(11-20) BiAu2Pd3 surface (P-3m1) by RPBE => adsorption energy of OH by RPBE 1.02 eV, adsorption energy of OOH by RPBE 4.26 eV, adsorption energy of OH less that of OOH by RPBE -3.244 eV
beta-BeLi2SiO4 by G0W0 with the Bethe-Salpeter equation (from r2SCAN) (remark: estimated for the indirect exciton, with the direct one at 8.94 eV) => calculated optical gap by G0W0 and the Bethe-Salpeter equation 8.64 eV
RhSbAs (P21/c), pair: As Sb by PET-MAD, in a cluster expansion on structures that the potential relaxed and DFT didn't (remark: or higher) => temperature of full disorder by a learned potential's cluster expansion 4000 K
chalcopyrite In0.5Ga0.5P by r²SCAN => net magnetic moment 0.00 μB/atom
Hf2NbC3 (Pnma) by r²SCAN => volume 12.0 Å³/atom
Ru2BiO6 (P-31m) by HSE => calculated least direct gap 0.68 eV
WNi2 (Immm) by revTPSS => formation energy -0.09 eV/atom
(0001) Ni5Lu surface (P6/mmm) by r²SCAN (remark: on the LuNi2 side of (0001), next to Lu and Ni) => barrier to splitting adsorbed H2O in r2SCAN 0.40 eV, transition-state energy for splitting H2O in r2SCAN -0.442 eV, energy of H2O's fragments side by side in r2SCAN -2.52 eV
CaSnB2O6 (R-3) by r2SCAN+rVV10 => bulk modulus 134 GPa
TaNbS4 (Pm), (010) surface by r2SCAN+rVV10 => surface energy 1.35 J/m2
monoclinic Ga2Se3, Be dopant on a Ga site (Be_{Ga}) by the study of a defect (r2SCAN, along one configuration coordinate) => width of the defect's emission band at half its height, at 300 K 0.30 eV, defect's Huang-Rhys factor 6.4
CdCu2SiTe3Se (Cm) by r2SCAN+rVV10 => density 5.80 g/cm³, energy above competing phases 26 meV/atom, cohesive energy 3.34 eV/atom
AuBi3Se2 (P-3m1), neutral Se vacancy (V_{Se}), at the Se-rich extreme by r²SCAN => formation energy 0.81 eV
antiperovskite Pr3InN (Pm-3m) by r²SCAN (remark: 4f moments left out) => net magnetic moment 0.00 μB/atom
CrAlO3 (R-3) by HSE => calculated band gap 5.32 eV
ZnZrNb2O8 (C2/c) by HSEsol => net magnetic moment 0.00 μB/atom
Nb5HfC6 (C2/m) by r²SCAN => volume 11.4 Å³/atom
Al2Co3Fe (P-3m1) by r²SCAN => volume 11.3 Å³/atom
(21-31) ordered Zr0.25Ti0.75 surface (P63/mmc) by r²SCAN => surface energy 2.07 J/m2
SnRhY (P-62m) by r²SCAN => volume 20.9 Å³/atom
Ti2HfC2 (R-3m), interstitial N (N_{i}) by r²SCAN (remark: with one C atom pushed out of its site) => volume that one added N atom takes up -1.4 Å³
Ag4NaF5 (I4/m) by r2SCAN+rVV10 => density 6.83 g/cm³, energy above competing phases 8 meV/atom, cohesive energy 3.35 eV/atom
(2-1-13) ilmenite-type CdGeO3 surface by r2SCAN+rVV10 => surface energy 1.24 J/m2
Sc3SnO (Pm-3m) by r2SCAN+rVV10 => bulk modulus 111 GPa